Calculated properties

## CuGaO2 in #156, at 2 GPa
PBE+D3 results
theoretical band gap: 0.00 eV
expt.: CuGaO2 (delafossite) at ambient pressure: optical gap = 3.6 eV (direct absorption edge)

## K4Na4SiGe3As8 in #5
revPBE results
remark: doubtful: the k-points may have missed a band edge, or a crossing of bands
theoretical band gap: 0.82 eV

## PbSrZrSnO6 in #123, at 5 GPa
PBEsol results
theoretical band gap: 2.33 eV

## rhombohedral Sb in #166, -3% biaxial strain in the (10-10) plane
r2SCAN results
theoretical band gap: 0.00 eV
expt.: unstrained Sb (amorphous): band gap = 0.1 eV